Calculated properties

Within B2GP-PLYP-D3(BJ)//ωB97X-D3(BJ), the gas-phase dissociative electron attachment e⁻ + Al(iPr)Cl2 → Al(iPr)Cl⁻ + Cl (remark: not checked against measurements) is found to have a thermochemical threshold energy at 0 K of 3.51 eV.
The reaction O-H* + Ru(EtCp)2 → O-Ru(EtCp)* + EtCpH (Ru(EtCp)2 = bis(ethylcyclopentadienyl)ruthenium) at a full inhibitor layer of acetylacetone (enol) (bound by Hacac + OH* → C5H7O2* + H2O; 2.0 per nm²), less one molecule per cell, on non-crystalline TiO2 with 4.1 surface OH groups per square nanometer (in-plane cell area 1.46 nm²) was studied in HSE06-D3(BJ)//r2SCAN+rVV10 (remark: not checked against measurements; one patch of a glass that a learned potential made), where its transition-state energy (relative to the separated reactants) equals 1.40 eV, its activation barrier (from the adsorbed state) equals 2.56 eV, its shift of the transition-state energy by the inhibitor (inhibited less uninhibited surface, each at its best site) equals 1.06 eV, its reaction energy (from the separated reactants to the adsorbed products) equals 0.27 eV and its reaction energy (from the separated reactants to the separated products) equals 1.29 eV.
a bilayer of α-In2Se3-type Ga2Se3 (fourfold side down) in AbBcA CbBaC stacking (registry given bottom first, anions in caps) was studied in rev-vdW-DF2 (remark: not checked against measurements; rough, as the gap is nearly or fully closed), where its electrostatic potential step (vacuum above minus below) equals -1986.0 mV, its interlayer shear mode of rigid layers equals 12.6 cm-1 and its interlayer breathing mode of rigid layers equals 22.5 cm-1.
An interstitial B atom in iridium (Fm-3m) (most favorable site, B 6-fold coordinated to Ir, μ_B referenced to B2H6 consumed and H2 formed) was studied in RPBE on rescaled r2SCAN geometries (remark: the same calculation in r2SCAN missed its lab check on heats of solution), where its solution energy (without zero-point energy) equals 0.93 eV and its solution energy (with zero-point energy from r2SCAN) equals 0.63 eV.